Calculated properties

## Ba-Cu-Sn compound Ba3Cu2Sn7 (space group Cmmm)
r²SCAN results
density of states at the Fermi energy including spin-orbit interaction: 0.41 per eV per atom